According to hybrid DFT (HSE06), In4Al2P3As3 (space group R3) (remark: doubtful: it includes the strain energy of another functional's geometry) has a ΔE_f of -0.42 eV atom⁻¹.